Calculated properties

We ran r²SCAN+rVV10 on orthorhombic AsI5La2Li2 in Cmmm (remark: or more) and found that its m*e along the heaviest axis is 50 m0.

When trigonal Ca2Cl4PtTe2 in P-3m1 is calculated with r²SCAN (remark: or more), the m*e along the heaviest axis is 50 m0 and the mh* along the heaviest direction is 50 m0.

When monoclinic AuCl3Rb in C2/m is calculated with r²SCAN (remark: or more), the m*e along the heaviest axis is 50 m0 and the r2SCAN-calculated heaviest directional mass among electrons and holes is 50 m0.

We ran r²SCAN+D4 on trigonal Mo2S2Se4W in P3m1 (remark: or more) and found that its m*e along the heaviest axis is 50 m0.

We ran r²SCAN on mixed-valence perovskite AuCsI3 (remark: or more) and found that its m*e along the heaviest axis is 50 m0.

We ran r²SCAN+rVV10 on tetragonal lead(II) titanate in P4mm (remark: or more) and found that its m*e along the heaviest axis is 50 m0.

When Y2O2Te in I4/mmm is calculated with r²SCAN+rVV10 (remark: or more), the m*e along the heaviest axis is 50 m0.

When tetragonal K5Te3 in I4/m is calculated with r²SCAN+rVV10 (remark: or more), the m*e along the heaviest axis is 50 m0.